Calculated properties

chalcopyrite ZnSnP2 [I-42d] | PET-OMAD-S (machine-learned potential) | V/N 22 Å^3/atom
NiRuSi2, (110) film, ~8 Å thick, outermost Ru replaced by Ir | PBEsol | work function Φ 5.0 eV
(100)-oriented CoNiSi4 surface [#59], 5.7 Å thick film | PBEsol | work function Φ 5.0 eV
Cd2MgTe4Zn [#82], bismuth-on-tellurium substitution (BiTe), 25% Bi-doped | PBEsol | length of lattice vector a 6.273 Å | lattice parameter c 13.32 Å | average nearest-neighbor distance at the 4-coordinate dopant site 2.805 Å | relative change in volume per atom 1.323 %
B8NbTaTi2 [#47], neutral boron vacancy defect (VB) (site 1 of 2), 24-atom supercell, elemental reference states | PET-OMAD-S (machine-learned potential) | E_f 1.8 eV
(110)-oriented zinc-blende CSn surface [#216], H-terminated 7.2 Å slab | r²SCAN | CBM depth below vacuum 2.3 eV
(10-10)-oriented NiAs-type CuSn surface, 10.7 Å thick film | PBEsol | work function Φ 4.4 eV
Bi2Sb4Se3Te6, Sn substituting for Sb (site 1 of 2) in a sheet, 12.5% Sn | PBE | vertical distance between the top and bottom atoms 7.239 Å | average nearest-neighbor distance at the 6-coordinate dopant site 3.017 Å | relative change in area per atom -0.026 %
AlMg [#166] | PBEsol | V/N 19 Å^3/atom
3R-MoS2 [#160], sheet, layer count 1 | HSE06@PBE | calculated band gap 2.2 eV
NbSnS4 [P2/m], neutral Sn vacancy, 24-atom cell, from the pure elements | PBE+D3(BJ) | E_f 2.2 eV
MoP [#187] | PBEsol | mean density of states in a window of roughly ±0.2 eV centred on EF 0.374 states/eV per atom | Fermi velocity averaged over the Fermi surface 6.441 10⁵ m/s
InTe [#187], sheet, layer count 2 | MACE-MPA-0+D3(BJ) (machine-learned potential) | cleavage energy Ecl 0.3 J m⁻²
(010)-oriented Hf4N5Zr surface [#71], 9.1 Å thick film | PBE (remark: doubtful) | mean density of states in a window of roughly ±0.2 eV centred on EF 0.473 states/eV per atom
(100)-oriented GeO4Sn surface [#65], 13.1 Å thick film | PBE | CBM depth below vacuum 7.2 eV
AlPO4 [I-4], Ge substituting for Al, 1 in 5 | PBE (remark: doubtful: it includes the strain energy of another functional's geometry) | energy of substitution 6.1 eV
TaMo3S8 [P-6m2], neutral Mo vacancy (site 1 of 2), 36-atom cell, from the pure elements | PET-OMat-S (machine-learned potential) (remark: doubtful: it includes the strain energy of another functional's geometry) | E_f 6.1 eV
HfGeTe4 [Cmc21], (110) surface, 7.7 Å film | PBE | surface energy σ 0.5 J m⁻²
CuInY2 [#123] | PBEsol | bulk modulus K 70 GPa
Al4As3GaSb2 [#8] | optB88-vdW | calculated HOMO-LUMO gap 0.115 eV
S4SnTa, bismuth-on-tantalum substitution (BiTa) in a sheet, on 1 of 6 sublattice sites | PBEsol (remark: doubtful) | energy of substitution 2.0 eV
Au2Br5IRb2 [#1] | MS2 (remark: doubtful: it includes the strain energy of another functional's geometry) | excess enthalpy over a mechanical mixture of C2/m RbAuI3 and C2/m RbAuBr3 -2.804 meV/atom
Pt2GeSi [Pmc21], (010) surface, 12.1 Å film | PBEsol | surface energy σ 2.0 J m⁻²
(11-20)-oriented CdHg2S3 surface [#156], 4.2 Å thick film | LDA | CBM depth below vacuum 4.3 eV
AlAs3GaIn [#156] | MACE-MPA-0+D3(BJ) (machine-learned potential) | ΔEf -0.3 eV atom⁻¹
cubic BaO3Ti [#221] | WC | calculated band gap 1.8 eV; vs measured: band gap 3.41 eV (thermal gap from high-temperature equilibrium conductivity (above 600 C), conductivity minimum vs PO2)
(11-20)-oriented CGeSi2 surface [#160], 8.5 Å thick film | LDA | mean density of states in a window of roughly ±0.2 eV centred on EF 0.201 states/eV per atom
NbSi4Ti [#51], gallium-on-silicon substitution (GaSi) (site 1 of 4), 12.5% Ga-doped | PW91 (remark: doubtful: the average over energy may be far from the value at the Fermi level itself, and can even change the other way) | mean density of states in a window of roughly ±0.4 eV centred on EF 0.316 states/eV per atom
Hf3N4Ti [#221], niobium-on-titanium substitution (NbTi), on 1 of 4 sublattice sites | PBEsol | mean density of states in a window of roughly ±0.4 eV centred on EF 0.358 states/eV per atom
F4HgZn, (100) film, ~10 Å slab cut parallel to the {110} planes of the tetragonal parent structure | WC | E_vac − E_VBM 7.7 eV
S4SnV [#10], sheet, layer count 1 | PBE+D3(BJ) | ΔEf -0.5 eV atom⁻¹
(100)-oriented NbP2 surface [#12], 3.9 Å thick film | HSE06 (remark: doubtful) | work function Φ 4.3 eV